Computed values

compound  system  method  remark  result
amorphous In-Ga oxide (In:Ga = 1:5)  O atom (bonded to 2 In and 1 Ga; 2.81 Å from the defect) at an O vacancy holding one H (charge -1; as H on metal; the missing O was bonded to 1 In and 3 Ga; nearest metals Ga at 1.5 Å, Ga at 2.1 Å, Ga at 2.1 Å, In at 2.3 Å and In at 3.5 Å)  HSE06 on r²SCAN geometries  such values missed their lab check; a learned potential made the glass; metals trap two of the electrons, and in HSE06 such forms are almost never as stable as charge +1  ¹⁷O quadrupole coupling constant (C_Q) 5.13 MHz
a-InGaZnO4 cooled at a rate of 270 × 10¹² K/s  O atom (bonded to 2 In and 1 Ga at 1.80 to 2.17 Å), defect-free quenched configuration #2  HSE06 on r²SCAN geometries  such values missed their lab check; a learned potential made the glass  ¹⁷O quadrupole coupling constant (C_Q) 4.86 MHz
amorphous multicomponent oxide with In, Ga and Zn cations in a mole ratio of 3:1:2  O atom (bonded to 1 Ga and 3 Zn; to 1 Ga and 2 Zn without the defect; 2.82 Å from the defect) at an O vacancy holding two H (charge 0; as two H on metals; the missing O was bonded to 2 In, 1 Ga and 1 Zn; nearest metals In at 2.1 Å, In at 2.1 Å, Ga at 2.3 Å, Zn at 2.8 Å and Ga at 3.3 Å)  HSE06 on r²SCAN geometries  such values missed their lab check; a learned potential made the glass; includes a lasting rearrangement of the glass  ¹⁷O quadrupole coupling constant (C_Q) 3.26 MHz
amorphous Ga-Zn mixed oxide with a molar Ga-to-Zn ratio of 1:5  O atom (bonded to 4 Zn; 2.91 Å from the defect) at an O vacancy holding one H (charge +1; as H on metal; the missing O was bonded to 4 Zn; nearest metals Zn at 1.8 Å, Zn at 1.9 Å, Zn at 1.9 Å, Zn at 2.7 Å and Ga at 3.8 Å)  LAK on r²SCAN geometries  such values missed their lab check; a learned potential made the glass  ¹⁷O quadrupole coupling constant (C_Q) -1.83 MHz
amorphous In-Ga mixed oxide with a molar In-to-Ga ratio of 1:1  O atom (bonded to 2 In and 1 Ga; 3.19 Å from the defect) at an O vacancy (charge 0; the missing O was bonded to 1 In and 2 Ga; nearest metals Ga at 1.6 Å, In at 1.6 Å, Ga at 2.7 Å, Ga at 3.0 Å and In at 3.2 Å)  LAK on r²SCAN geometries  such values missed their lab check; a learned potential made the glass; the sign means little, as η is near 1  ¹⁷O quadrupole coupling constant (C_Q) 3.95 MHz
Ga2O3 (amorphous)  O atom (bonded to 3 Ga; 2.28 Å from the defect) at interstitial H (charge -1; as H on metal; nearest metals Ga at 1.6 Å, Ga at 2.4 Å, Ga at 2.6 Å, Ga at 2.9 Å and Ga at 2.9 Å)  LAK on r²SCAN geometries  such values missed their lab check; a learned potential made the glass; the structure isn't a minimum in HSE06; usually not the lowest form at this charge  ¹⁷O quadrupole coupling constant (C_Q) 5.26 MHz
amorphous In-Ga-Zn oxide (In:Ga:Zn = 2:2:1)  O atom (bonded to 3 Ga at 1.82 to 1.91 Å), defect-free, quenched sample 5  HSE06 on r²SCAN geometries  such values missed their lab check; a learned potential made the glass; the sign means little, as η is near 1  ¹⁷O quadrupole coupling constant (C_Q) -2.70 MHz
amorphous Ga-Zn mixed oxide with a molar Ga-to-Zn ratio of 1:1  O atom (bonded to 2 Ga and 1 Zn; 3.30 Å from the defect) at interstitial H (charge -1; as a hydroxyl; nearest metals Ga at 2.2 Å, Ga at 2.4 Å, Zn at 2.4 Å, Zn at 2.6 Å and Zn at 2.7 Å)  HSE06 on r²SCAN geometries  such values missed their lab check; a learned potential made the glass; metals trap two of the electrons, and in HSE06 such forms are almost never as stable as charge +1; includes a lasting rearrangement of the glass  ¹⁷O quadrupole coupling constant (C_Q) -5.22 MHz
amorphous In-Ga-Zn oxide (In:Ga:Zn = 1:2:1)  O atom (bonded to 1 Ga and 2 Zn; 2.43 Å from the defect) at an O vacancy holding one H (charge -1; as H on metal; the missing O was bonded to 1 In, 2 Ga and 1 Zn; nearest metals Ga at 1.6 Å, In at 1.8 Å, Ga at 2.1 Å, Zn at 2.6 Å and Zn at 3.6 Å)  DFT (r2SCAN)  such values missed their lab check; a learned potential made the glass; metals trap two of the electrons, and in HSE06 such forms are almost never as stable as charge +1  ¹⁷O quadrupole coupling constant (C_Q) 4.32 MHz; electric-field-gradient (EFG) asymmetry η 0.03
amorphous In-Ga-Zn oxide (In:Ga:Zn = 5:1:6)  O atom (bonded to 2 In and 2 Zn at 2.00 to 2.21 Å), defect-free, quenched sample 3  r²SCAN with semicore states  such values missed their lab check; a learned potential made the glass  ¹⁷O quadrupole coupling constant (C_Q) 3.27 MHz
amorphous multicomponent oxide with In, Ga and Zn cations in a mole ratio of 1:1:2  O atom (bonded to 1 In, 1 Ga and 1 Zn; 3.45 Å from the defect) at interstitial H (charge +1; as a hydroxyl; nearest metals Ga at 2.4 Å, Zn at 2.5 Å, Zn at 2.6 Å, Zn at 2.8 Å and Ga at 2.9 Å)  LAK on r²SCAN geometries  such values missed their lab check; a learned potential made the glass  ¹⁷O quadrupole coupling constant (C_Q) 4.12 MHz
amorphous multicomponent oxide with In, Ga and Zn cations in a mole ratio of 3:1:1  O atom (bonded to 3 In and 1 Zn; 1.63 Å from the defect) at interstitial H (charge +1; as a hydroxyl; nearest metals In at 2.4 Å, In at 2.8 Å, Zn at 2.8 Å, In at 2.8 Å and In at 2.9 Å)  LAK on r²SCAN geometries  such values missed their lab check; a learned potential made the glass; the sign means little, as η is near 1  ¹⁷O quadrupole coupling constant (C_Q) -2.91 MHz
amorphous multicomponent oxide with In, Ga and Zn cations in a mole ratio of 2:1:1  O atom (bonded to 2 In, 1 Ga and 1 Zn; 2.84 Å from the defect) at an O vacancy (charge 0; the missing O was bonded to 2 In, 1 Ga and 1 Zn; nearest metals Ga at 1.7 Å, In at 2.0 Å, In at 2.2 Å, Zn at 2.2 Å and Zn at 3.1 Å)  HSE06 on r²SCAN geometries  such values missed their lab check; a learned potential made the glass; it may ionize in a larger cell  ¹⁷O quadrupole coupling constant (C_Q) -2.98 MHz
amorphous multicomponent oxide with In, Ga and Zn cations in a mole ratio of 1:3:2  O atom (bonded to 1 In, 2 Ga and 1 Zn; to 1 In, 1 Ga and 1 Zn without the defect; 3.86 Å from the defect) at an O vacancy (charge 0; the missing O was bonded to 2 In and 1 Ga; nearest metals Ga at 1.6 Å, In at 1.7 Å, In at 2.2 Å, Zn at 2.7 Å and Ga at 2.7 Å)  DFT (r2SCAN)  such values missed their lab check; a learned potential made the glass; the sign means little, as η is near 1  ¹⁷O quadrupole coupling constant (C_Q) 3.36 MHz; electric-field-gradient (EFG) asymmetry η 0.95
amorphous multicomponent oxide with In, Ga and Zn cations in a mole ratio of 1:3:6  O atom (neighbours Ga at 1.79 Å (which has 4 O), Ga at 1.79 Å (4 O), Zn at 2.39 Å (5 O); 2.58 Å from the defect) at an O vacancy holding one H (charge +1; as H on metal; the missing O was bonded to 1 Ga and 3 Zn; nearest metals Zn at 1.8 Å, Zn at 1.9 Å, Zn at 2.3 Å, Ga at 2.8 Å and Zn at 3.3 Å)  DFT (r2SCAN)  such values missed their lab check; a learned potential made the glass  ¹⁷O quadrupole coupling constant (C_Q) -4.02 MHz; electric-field-gradient (EFG) asymmetry η 0.80
amorphous multicomponent oxide with In, Ga and Zn cations in a mole ratio of 4:1:1  O atom (bonded to 2 In and 1 Ga; 3.84 Å from the defect) at an O vacancy holding one H (charge -1; as H on metal; the missing O was bonded to 2 In, 1 Ga and 1 Zn; nearest metals Zn at 1.8 Å, In at 1.8 Å, Zn at 2.5 Å, In at 2.7 Å and In at 3.5 Å)  HSE06 on r²SCAN geometries  such values missed their lab check; a learned potential made the glass; it may ionize in a larger cell; metals trap two of the electrons, and in HSE06 such forms are almost never as stable as charge +1  ¹⁷O quadrupole coupling constant (C_Q) 5.09 MHz
amorphous multicomponent oxide with In, Ga and Zn cations in a mole ratio of 2:3:1  O atom (bonded to 1 In and 2 Ga; 2.62 Å from the defect) at an O vacancy holding one H (charge +1; as H on metal; the missing O was bonded to 1 In and 2 Ga; nearest metals Ga at 1.7 Å, In at 2.0 Å, Ga at 2.8 Å, Ga at 2.9 Å and Ga at 3.3 Å)  DFT (r2SCAN)  such values missed their lab check; a learned potential made the glass  ¹⁷O quadrupole coupling constant (C_Q) 5.40 MHz; electric-field-gradient (EFG) asymmetry η 0.48
amorphous In2O3  O atom (bonded to 4 In at 2.18 to 2.22 Å), defect-free, quenched sample 1  r²SCAN with semicore states  such values missed their lab check; a learned potential made the glass; the sign means little, as η is near 1  ¹⁷O quadrupole coupling constant (C_Q) -1.74 MHz